Q: What does ωB97M-V//r2SCAN+rVV10 give for the reaction Ge-H* + MgCp2 → Ge-C5H5* + MgH(C5H5) (ligand's swap with surface hydrogen) on germanium (100)-(2×1) surface, dimer dangling bonds each saturated by one H (1.28 nm² surface cell) (remark: not checked against measurements; no saddle was found)?
A: The activation barrier relative to the adsorbed state is 1.82 eV and the overall barrier height, largest energy difference between any state and a later, higher one, counting desorption is 1.82 eV.

Q: What does r2SCAN+rVV10 give for the band of the free N-H stretch of hydrogen-bonded NH2 bonded to Ga (one mode per cell) at the reacting site after the step N-H* + HfCl4 → N-HfCl3* + HCl on GaN(10-10) passivated with one NH2 group on every outermost Ga and one H atom on every outermost N (cell area 1.0 nm²) (remark: not checked against measurements; the product may have lower forms)?
A: The infrared intensity per cell for polarization perpendicular to the surface is 0.0 km/mol.

Task: estimate the PBEsol ΔSCF on r2SCAN+rVV10 geometries result for a surface As atom (bonded to Ga and 2 In, and to Si of the adsorbate; 0.4 Å below the adsorbate-free surface's top heavy atom) beside reacted SiH2I2 (split into H2ISi (on As) and I (on In)) on bare In0.5Ga0.5As(110) surface (θ = 0.69 nm⁻²) (remark: its lab check passed, but had no case like this; the alloy is an ordered stand-in; other products may be lower).
Answer: As 3d5/2 binding energy shift relative to the substrate peak 0.47 eV

Q: What does TASK on r2SCAN geometries give for GaSb:Si (F-43m, [Si] = 1.1×10²¹ cm⁻³, 6.25% of the Sb sublattice) (periodic doping, neutral charge state, lattice vectors held at pristine r2SCAN+rVV10 values, SOC off) (remark: not checked against measurements)?
A: The E_VBM − EF of the pure host at equal hole concentration with a homogeneous compensating background charge is 0.413 eV.

Q: What does HSE06 on r2SCAN geometries give for an O atom (bonded to 2 In and 2 Ga at 1.98 to 2.24 Å) in amorphous indium-gallium oxide (3:1 In:Ga) (quenched, defect-free, sample ID 7) (remark: such values missed their lab check; a learned potential made the glass)?
A: The C_Q (e²qQ/h) of ¹⁷O is -2.65 MHz.

Task: estimate the r2SCAN+rVV10 result for the polar Pca2₁ phase of HfO2 with 3.12 cat.% Sr and 6.25 cat.% Nb (σ = 0, Hf29Nb2SrO64 SQS (one configuration), lowest path found for P reversal of 32 f.u., no constraint on the path) (remark: not checked against measurements).
Answer: ferroelectric switching barrier 56.8 meV per formula unit

Task: estimate the PBEsol ΔSCF on r2SCAN+rVV10 geometries result for a C atom (in a molecule with no bond to the surface; bonded to 3 H and C) of intact adsorbed butanal on surface-hydroxylated (0001) α-Al2O3 (areal density of bridging OH = 15.3 nm⁻²) (θ = 0.73 nm⁻²).
Answer: C 1s core-level binding energy (CLBE, from the surface's pre-adsorption vacuum level, aligned to one measured peak) 289.77 eV

Q: What does PBEsol ΔSCF on r2SCAN+rVV10 geometries give for an F atom (bonded to Si of the surface; F-surface Si 1.61 Å) of reacted F2 (split into 2 × F (on Si)) on Si0.5Ge0.5(100)-(2×1) slab whose dimer atoms each carry one Cl (θ = 0.82 nm⁻²) (remark: not checked against measurements; one random arrangement of the alloy; other products may be lower)?
A: The F 1s binding energy minus that of F bonded to F in gaseous F2 is -5.76 eV.

Task: estimate the rev-vdW-DF2//r2SCAN+rVV10 result for CF2 on the bare InAs(110) surface (molecularly adsorbed at 0.64 per nm²) (remark: the same calculation in r2SCAN+rVV10 missed its lab check; a bond of the surface opens).
Answer: ΔE_ads (negative means binding) -1.03 eV

Task: estimate the DFT-r2SCAN result for an O atom (bonded to 3 Ga; 2.53 Å from the defect) at interstitial H (charge -1; as H on metal; nearest metals Ga at 1.6 Å, Ga at 1.8 Å, Ga at 2.8 Å, Ga at 2.8 Å and Ga at 3.0 Å) in amorphous Ga2O3 (a-Ga2O3) (remark: not checked against measurements; a learned potential made the glass; usually not the lowest form at this charge; includes a lasting rearrangement of the glass; without the cell's charged background, about 0.2 eV higher per unit of positive charge; with the core hole its sign may differ).
Answer: O 1s XPS binding energy shift (initial-state approximation) referenced to the mean of all O sites in the defect-free film 0.33 eV and initial-state contribution to the O 1s binding energy shift, referenced to the same atom with no defect present 0.04 eV

Q: What does DFT-r2SCAN give for an O atom (bonded to 1 In, 1 Ga and 1 Zn; 3.20 Å from the defect) at interstitial H (charge +1; as a hydroxyl; nearest metals Ga at 2.5 Å, Zn at 2.6 Å, In at 3.0 Å, Zn at 3.0 Å and Zn at 3.1 Å) in amorphous In-Ga-Zn oxide (In:Ga:Zn = 1:3:6) (remark: such values missed their lab check; a learned potential made the glass)?
A: The C_Q (e²qQ/h) of ¹⁷O is 5.54 MHz and the EFG asymmetry parameter η is 0.35.

Q: What does LAK on r2SCAN geometries give for an In atom (bonded to 5 O; 3.52 Å from the defect) at an O vacancy with one H 3.4 Å away (charge -1; as H on metal; the missing O was bonded to 4 Zn; the metals nearest to the vacant site are In at 1.8 Å, Zn at 1.9 Å, Zn at 1.9 Å, Zn at 2.7 Å and Zn at 3.1 Å) in amorphous indium-zinc oxide (1:3 In:Zn) (remark: such values missed their lab check, which had only other elements; a learned potential made the glass; it may ionize in a larger cell; metals trap two of the electrons, and in HSE06 such forms are almost never as stable as charge +1; the sign means little, as η is near 1)?
A: The C_Q (e²qQ/h) of ¹¹⁵In is 260 MHz.

Q: What does LAK on r2SCAN geometries give for an H atom (of a hydroxyl; nearest O at 0.971 and 2.05 Å; its O has Ga at 1.91 Å (which has 5 O), Ga at 1.91 Å (6 O)) at interstitial H (charge +1; as a hydroxyl; nearest metals Ga at 2.3 Å, Ga at 2.4 Å, Ga at 2.7 Å, Ga at 2.9 Å and Ga at 3.1 Å) in amorphous Ga-Zn oxide (Ga:Zn = 5:1) (remark: such values missed their lab check, which had only other elements; a learned potential made the glass)?
A: The ²H quadrupolar coupling constant (C_Q) is 0.271 MHz and the EFG asymmetry parameter η is 0.10.

Task: estimate the result of a mean-field microkinetic model on rev-vdW-DF2 (worse than guessing on published processes) for CoSi2 growth by thermal ALD from the tetramethylethylenediamine complex Co(tmeda)Cl2 followed by SiH3CH3 on a CoSi2(110) surface terminated by both Co and Si (doses: 10 Pa for 2 s then 100 Pa for 10 s, with 5 s purges, tmeda: tetramethylethylenediamine) (remark: this model missed its lab check; growth from the precursor alone may be false; the model has no sink for the precursor's carbon, so any that stays limits growth; some by-products' volatility is assumed; self-limited growth, with solid C favoured; the amount may depend on the film's assumed reach).
Answer: net Co GPC at 300 °C 16 atoms/nm², net Si GPC at 300 °C 31 atoms/nm², net Co GPC at 400 °C 17 atoms/nm² and net Si GPC at 400 °C 34 atoms/nm²

Q: What does DFT-r2SCAN give for a Si dangling bond (backed by two Si and one O) with added CH3 near the interface of SiO2 on Si0.75Ge0.25(001) strained to Si (0.8 Å from interface 2 on the Si0.75Ge0.25 side) (remark: one site in one model; its depth differs with its charge; this method missed its lab check)?
A: The C–H bond length in charge state 0 is 1.086 Å, the C-H stretch harmonic vibrational frequency in the 0 charge state is 3137 cm⁻¹, the anharmonic ν(C-H), q = 0 is 3024 cm⁻¹, the harmonic C–D stretching frequency, charge state 0 is 2303 cm⁻¹ and the anharmonic C-D stretch wavenumber at charge state 0 is 2242 cm⁻¹.

Task: estimate the DFT-r2SCAN result for cleavage fracture on (110) planes in cubic TaN (space group Fm-3m) (cleavage across an interplanar gap of 1.55 Å, exposing Ta and N atoms on each side) (remark: in r2SCAN the structure is unstable, or nearly so, even before it's strained).
Answer: bonds cut per unit area of the cleavage plane 29.3 per nm²

Task: estimate the optB88-vdW//rev-vdW-DF2 result for the reaction NiCl2* → NiCl* + Cl* on Al/Ni-terminated NiAl(110) precovered with 7.5 Cl per nm² (0.94 nm² cell) (remark: the same calculation in rev-vdW-DF2 missed its lab check on clean surfaces' barriers; an adsorbed state may be short-lived; the saddle has no imaginary mode on a rigid slab; the layer rearranges into a higher form than its reference, and a lower one may exist).
Answer: barrier height from the adsorbed reactant to the transition state 0.30 eV

Task: estimate the DFT-PBEsol result for polar orthorhombic (Pca21) ZrO2 with Sc on 12.5% of the cation sites and Mo on 6.25% of the cation sites (stress-free, one quasi-random Zr26Sc4Mo2O64 cell, single domain, axis 1 the long one and 3 along the polarization as counted from fluorite) (remark: not checked against measurements).
Answer: stiffness matrix element C44 75 GPa, stiffness matrix element C55 68 GPa and stiffness matrix element C66 103 GPa

Q: What does transition-state theory on HSE06-D3(BJ)//r2SCAN+rVV10 give for the etch step (*Si)SiBr3 + Br(g) → *Si• + SiBr4(g) (Br• breaking the last Si-Si back bond; once the site has reacted with 2 HBr) on mono-H-terminated Si(111), one H per top-layer Si (1.15 nm² surface cell) (remark: this method missed its lab check on barriers; its electronic state is in doubt; semilocal DFT tends to lower or remove radicals' barriers; the path was followed in a higher electronic state)?
A: The log10 k (k in s⁻¹) at 25 °C, starting from the adsorbed state is -1.4, the log10 k (k in s⁻¹) at 250 °C, starting from the adsorbed state is 4.6 and the log10 k (k in s⁻¹) at 600 °C, starting from the adsorbed state is 7.8.

Task: estimate the LAK on r2SCAN geometries result for an O atom (bonded to 1 In and 3 Zn; 3.29 Å from the defect) at an O vacancy with one H 2.0 Å away (charge -1; as H on metal; the missing O was bonded to 1 In and 3 Zn; the metals nearest to the vacant site are In at 1.6 Å, Zn at 1.9 Å, Zn at 2.1 Å, Zn at 2.6 Å and Zn at 3.3 Å) in amorphous indium-zinc oxide (1:1 In:Zn) (remark: such values missed their lab check; a learned potential made the glass; it may ionize in a larger cell; metals trap two of the electrons, and in HSE06 such forms are almost never as stable as charge +1).
Answer: C_Q (e²qQ/h) of ¹⁷O 2.85 MHz

Task: estimate the PBEsol ΔSCF on r2SCAN+rVV10 geometries result for a surface Y atom (bonded to 4 O and 2 F, and to Cl of the adsorbate; 0.9 Å below the adsorbate-free surface's top heavy atom) beside reacted SiMe3Cl (split into C3H9Si (on O) and Cl (on Y)) on fluorinated bixbyite-type Y2O3(111) with 3.1 F atoms/nm² in bridge sites (θ = 0.52 nm⁻²) (remark: its lab check passed, but had no case like this; other products may be lower; less sure for a transition metal in a compound).
Answer: Y 3d5/2 binding energy shift relative to the substrate peak 0.67 eV

Task: estimate the r2SCAN+rVV10//rev-vdW-DF2 result for Si3H8 on Co/Si-terminated CoSi(100) with 13.7 preadsorbed Si atoms per nm² (surface cell area 1.17 nm²) (remark: the same calculation in rev-vdW-DF2 missed its lab check on clean surfaces; an adsorbate has partly split; an adsorbed state may be short-lived; it may split as it lands; the slab's lower magnetic state isn't used; it binds differently on the clean surface).
Answer: change in adsorbate binding energy from the clean surface (positive = weakened, negative = strengthened) 3.45 eV

Q: What does harmonic transition-state theory on r2SCAN+rVV10//rev-vdW-DF2 give for SiH2I2(ads) → SiHI2(ads) + H(ads) on C54 TiSi2(111) (Si termination, CH3CH(CH3)O precoverage 4.4 nm⁻²) (surface cell area 1.36 nm²) (remark: the same calculation in rev-vdW-DF2 missed its lab check on clean surfaces' barriers; the surface itself rearranges; the layer rearranges into a higher form than its reference, and a lower one may exist; the layer has a lower arrangement that the search missed; counts from the reactant's rearranged layer; the top may be too high, as its layer is in a higher form than the reactant's; the search may have missed a lower arrangement of the layer)?
A: The log10(k_rev/s⁻¹) at 300 °C, per site at unit coverages is -1.3.

Q: What does PBEsol ΔSCF on r2SCAN geometries give for the V_O–H_i complex in zircon (ZrSiO4) (charge +1, atom: Si with 1 H at 1.52 Å and 3 O at 1.61 Å, 1.5 Å from the defect) (remark: such values missed their lab check; the H fills the vacancy; the frozen core may make Si's shifts 10 to 20% too large)?
A: The binding-energy shift of the Si 2p photoemission peak from its position in the defect-free material is 0.38 eV.

Q: What does PBEsol with a finer k-mesh on r2SCAN+rVV10 geometries give for an orthorhombic (Pca2_1) Hf0.5Zr0.5O2(001) ferroelectric capacitor with Ti-terminated TiN(111) electrodes at zero bias (8 cation planes thick, ordered alloy, rock-salt TiN strained to fit the film, single domain, polarization counted from cubic fluorite, with Si in place of all the outermost cations at its top interface, at the top electrode) (remark: the same calculation in r2SCAN+rVV10 missed its lab check; an interface reacted; includes any change in the interface's bonding)?
A: The change in electron barrier height on polarisation reversal (pointing away from the electrode minus towards it) is 1.06 eV.

Q: What does G0W0@ωB97X-D3(BJ)//ωB97X-D3(BJ) give for gaseous SiH3(NEt2) (name: (diethylamino)silane) (remark: not checked against measurements)?
A: The binding energy of occupied level 13, counted from the highest, with levels of like energy grouped is 21.1 eV, the binding energy of occupied level 14, counted from the highest, with levels of like energy grouped is 23.3 eV, the binding energy of occupied level 15, counted from the highest, with levels of like energy grouped is 24.4 eV and the binding energy of occupied level 16, counted from the highest, with levels of like energy grouped is 27.8 eV.

Q: What does r2SCAN-D4//ωB97X-D3(BJ) give for RhCl3 + Ga(CH3)3 → Rh(CH3)Cl2 + Ga(CH3)2Cl (gas-phase ligand exchange) (remark: not checked against measurements; a ground state's spin is unsure)?
A: The relative enthalpy ΔH of the singlet TS in step 2 of 2 at 298 K (separated reactants as zero) is -121.9 kJ/mol.

Q: What does DFT-r2SCAN give for an In atom (with a share of the trapped electrons; neighbours O at 2.14, 2.16, 2.17 and 2.18 Å; nearest metal In at 3.05 Å; 5.47 Å from the defect) at interstitial H (charge -1; as a hydroxyl; nearest metals In at 2.6 Å, In at 2.7 Å, In at 2.7 Å, In at 3.0 Å and In at 3.1 Å) in amorphous In-Zn oxide (In:Zn = 5:1) (remark: not checked against measurements; a learned potential made the glass; it may ionize in a larger cell; metals trap two of the electrons, and in HSE06 such forms are almost never as stable as charge +1; includes a lasting rearrangement of the glass; without the cell's charged background, about 0.2 eV higher per unit of positive charge; with the core hole its sign may differ)?
A: The In 1s XPS binding energy shift (initial-state approximation) referenced to the mean of all In sites in the defect-free film is 0.24 eV and the initial-state contribution to the In 1s binding energy shift, referenced to the same atom with no defect present is -0.08 eV.

Q: What does DFT-HSE06 give for the Si_Hf–Ti_Hf complex in ferroelectric orthorhombic HfO2 (charge -3, spin 3/2, about C1 symmetry, nucleus: O with 1 Si at 1.67 Å, 1 Hf at 2.11 Å and 1 Ti at 2.20 Å, 2.2 Å from the atom with the most spin) (remark: a state with opposed spins is lower; the ground state is unsure; the electron may be partly the host's own)?
A: The isotropic hyperfine parameter a for ¹⁷O is -13.5 MHz, the uniaxial hyperfine constant b of the oxygen-17 nucleus (A∥ = a + 2b) is -2.98 MHz, the atomic spin population (Voronoi partitioning) is 0.090 electrons, the s-projected spin magnetization within the atom's PAW sphere is 0.004 electrons and the spin-up minus spin-down p occupation in the atom's PAW sphere is 0.041 electrons.

Q: What does RPBE//rev-vdW-DF2 give for the SiIOCH3* → SiOCH3* + I* step on ZrSi2(021) with Si termination and axes c < a < b?
A: The barrier height from the adsorbed reactant to the transition state is 0.32 eV.

Q: What does LAK ΔSCF on r2SCAN geometries give for an In atom (with a share of the trapped electrons; neighbours O at 2.13, 2.15, 2.31 and 2.49 Å; nearest metal Zn at 2.71 Å; 1.71 Å from the defect) at an O vacancy with one H 3.9 Å away (charge -1; as H on metal; the missing O was bonded to 1 In and 3 Zn; the metals nearest to the vacant site are In at 1.7 Å, Zn at 1.8 Å, In at 2.4 Å, In at 2.5 Å and Zn at 3.2 Å) in amorphous indium-zinc oxide (1:2 In:Zn) (remark: not checked against measurements; a learned potential made the glass; it may ionize in a larger cell; metals trap two of the electrons, and in HSE06 such forms are almost never as stable as charge +1; includes a lasting rearrangement of the glass; without the cell's charged background, about 0.2 eV higher per unit of positive charge)?
A: The EB(In 3d) − ⟨EB(In 3d, defect-free film)⟩ is -0.13 eV.

Task: estimate the B3LYP-D4/C-PCM result for hydrolytic cleavage of the Si-C linkage of SiF3-CH2OH by H3O⁺(aq) (cluster model, low-k film as deposited or plasma-treated) (3 additional explicit water molecules, 1 M etchant, associative mechanism) (remark: this method missed its lab check; probably too high, as the hydronium must stay beside the bond).
Answer: Gibbs energy change at 25 °C on going from the structure at the foot of the ωB97M-V barrier to the one at its top 176.2 kJ/mol